r²SCAN run on amorphous InGaZnO4 of low density (5.53 g/cm³), O atom (bonded to 1 In, 1 Ga and 2 Zn at 1.83 to 2.49 Å), defect-free, quenched sample 6 (remark: such values missed their lab check; a learned potential made the glass) finished: oxygen-17 quadrupolar coupling C_Q = 4.08 MHz, EFG asymmetry parameter η = 0.83
r2SCAN+rVV10 run on (101) face of alpha-cristobalite SiO2 with 2.4 O-bound trimethylsilyl groups and 2.4 OH groups per square nanometre, surface Si atom (bonded to O and 2 C, and to F of the adsorbate; 1.5 Å below the adsorbate-free surface's top heavy atom) beside reacted F2 (split into F (on Si) and CH3F (with CH3 from the slab, with no bond to the surface)), coverage 0.61 per nm² (remark: one of several forms of this termination; other products may be lower) finished: Si-O bond distance = 1.65 Å, Si-C bond distance = 1.85 Å, bond length between surface Si and adsorbate F = 1.60 Å